Computed values

Task: estimate the r2SCAN result for TbZn3 (space group #62).
Answer: width of the photon-energy range with hyperbolic dispersion 0.00 eV and interband ε_2 averaged over 800–2500 nm 39